Simulation summary

Within r²SCAN, Ti3ZnGa4 (space group Pmna) is found to have an electric field gradient V_zz at Zn of 4.06 ×10²¹ V/m², an EFG asymmetry parameter η at the Zn site of 1, an absolute value of eQV_zz/h at the zinc nucleus of 12.0 MHz and a frequency of the uppermost Zn NQR line of 3.17 MHz.

SrYCuSe3 (space group Pnma) was studied in r²SCAN, where its electric field gradient V_zz at Cu equals -1.01 ×10²¹ V/m², its EFG asymmetry parameter η at the Cu site equals 0.68, its absolute value of eQV_zz/h at the copper nucleus equals 5.39 MHz and its frequency of the uppermost Cu NQR line equals 2.90 MHz.

Within r2SCAN+rVV10, Cs2Rb3NaCl6 (space group C2/m) is found to have an electric field gradient V_zz at Cs of 3.81 ×10²¹ V/m², an EFG asymmetry parameter η at the Cs site of 0.22, an absolute value of eQV_zz/h at the cesium nucleus of 0.316 MHz, a frequency of the uppermost Cs NQR line of 0.067 MHz, an electric field gradient V_zz at Na of -0.28 ×10²¹ V/m² and an EFG asymmetry parameter η at the Na site of 0.39.

Within r2SCAN+U, Ba2LaUO6 (space group I4/m) is found to have an electric field gradient V_zz at Ba of -15.0 ×10²¹ V/m², an EFG asymmetry parameter η at the Ba site of 0.00, an absolute value of eQV_zz/h at the barium nucleus of 85.4 MHz, a frequency of the uppermost Ba NQR line of 42.7 MHz, an electric field gradient V_zz at La of -1.69 ×10²¹ V/m² and an EFG asymmetry parameter η at the La site of 0.00.